compound & symmetry & case & method & remark & result \\
\hline
cesium rubidium aluminum chloride Cs2RbAlCl6 & Fm-3m, cubic & strontium dopant on a rubidium site (Sr_Rb), 1-in-4 replacement & r²SCAN & - & lattice constant a 10.83 Å; mean distance between the dopant and its 6 nearest neighbours 2.912 Å; change in cell volume per atom -0.392 % \\
Ta4SeS7 & R3m & - & LDA & doubtful: it includes the strain energy of another functional's geometry & formation energy -1.1 eV/atom \\
Ca3Mg7In4 & P-1 & - & r²SCAN & - & lattice constant a 4.777 Å; lattice parameter b 8.952 Å; c 9.401 Å \\
inverse Heusler Mn2CoGe & F-43m, cubic & lead dopant on a cobalt site (Pb_Co), 1-in-8 replacement & GGA-PBEsol & doubtful & density of states within about 0.4 eV of the Fermi energy 0.885 states/eV per atom \\
rubidium potassium gallium hydride RbKGa2H2 & Cm, monoclinic & - & r²SCAN & - & density 3.200 g cm⁻³; average bond length from K to its 4 closest atoms 2.852 Å; average bond length from Rb to its 4 closest atoms 2.809 Å \\
copper zinc tin sulfide Cu2ZnSnS4 & I-42m, tetragonal & scandium dopant on a tin site (Sc_Sn), 1-in-5 replacement & HSE & doubtful: a missing or small moment may come from starting with too little spin, or none & substitution energy -2.6 eV \\
Heusler TiPd2Al (110) & - & t_film = 6.6 Å & GGA-PBEsol & doubtful & density of states within about 0.2 eV of the Fermi energy 0.649 states/eV per atom \\
zirconium palladium antimonide Zr3Pd4Sb4 & P1, triclinic & neutral zirconium interstitial (Zr_i), 33-atom cell, μi = μi(pure element) & MACE-MPA-0 (machine-learned potential) & - & defect formation enthalpy ΔHf -1.7 eV \\
potassium gold oxide KAuO2 & Cmcm, orthorhombic & neutral lithium interstitial (Li_i), 48-atom cell, μi = μi(pure element) & GGA-PBEsol & - & defect formation enthalpy ΔHf -0.8 eV \\
Al2 Ga2 N1 P3 (11-20) & P3m1, trigonal & t_film = 9.2 Å & HSE12 & - & IP 6.0 eV \\
AlVO4 & C2/m & (001) surface, 6.0 Å film & GGA-PBEsol & - & calculated band gap Eg 2.5 eV \\
cesium platinum mercury bromide Cs2PtHgBr6 & I4/mmm, tetragonal & neutral vacant bromine site (Va_Br) (next to 1 Pt), 30-atom host supercell & r²SCAN & - & total spin moment per cell 1 μ_B; largest local spin magnetic moment μ_spin 0.411 μ_B \\
La2Cd2PSbO2 & P4mm & neutral La vacancy (site 1 of 2), 32-atom cell, from the pure elements & r2SCAN+D4 & doubtful: it includes the strain energy of another functional's geometry & defect formation enthalpy ΔHf 7.3 eV \\
vanadium molybdenum oxide VMoO5 & P4/n, tetragonal & tantalum dopant on a molybdenum site (Ta_Mo), 1-in-4 replacement & GGA-PBEsol & - & lattice constant a 6.585 Å; c 4.464 Å; mean distance between the dopant and its 4 nearest neighbours 1.843 Å; change in cell volume per atom 0.945 % \\
titanium tantalum antimonide TiTaSb & I4/mmm, tetragonal & (001) surface, t_film = 14.3 Å & BEEF-vdW & - & workfunction 3.7 eV \\
intermetallic Be2Hf & P6/mmm, hexagonal & titanium dopant on a hafnium site (Ti_Hf), 1-in-12 replacement & GGA-PBEsol & - & substitution energy 0.2 eV \\